LDA run on MoReS3Se, free-standing 2D crystal, +1.5% uniaxial strain along the shortest lattice vector, other dimensions fixed (remark: doubtful) finished: work function = 4.55 eV
PBE run on HfSTe, free-standing 2D crystal, under an in-plane biaxial strain of -1% finished: work function = 4.71 eV
optB88-vdW run on Br2Co, free-standing 2D crystal (remark: not the ground state; doubtful) finished: work function = 5.87 eV
r²SCAN run on Se2V, free-standing 2D crystal (remark: doubtful) finished: work function = 4.93 eV
LDA run on ScGa2Sb3Te9, sheet (remark: doubtful) finished: work function = 5.33 eV
r²SCAN run on Se4SnZr, free-standing 2D crystal finished: work function = 6.12 eV
rev-vdW-DF2 run on MoSe4Ta, free-standing 2D crystal finished: work function = 5.59 eV
PBEsol run on NbSeTe, sheet finished: work function = 4.75 eV
revPBE run on Hf3VSe8, sheet (remark: doubtful) finished: work function = 5.10 eV
PBEsol run on MoReS2Se2, free-standing 2D crystal finished: work function = 4.44 eV
PBE run on GeMnP2Te6, free-standing 2D crystal finished: work function = 4.30 eV
LDA run on BiGeS4Sb, free-standing 2D crystal (remark: doubtful) finished: work function = 6.10 eV
LDA run on MoSe4V, free-standing 2D crystal finished: work function = 5.66 eV
PBE run on VS2, sheet finished: work function = 5.90 eV
r²SCAN+rVV10 run on HfS2TaTe2, free-standing 2D crystal, under an in-plane biaxial strain of -0.5% finished: work function = 4.67 eV
LDA run on Zr2Se3Te, sheet (remark: doubtful) finished: work function = 5.29 eV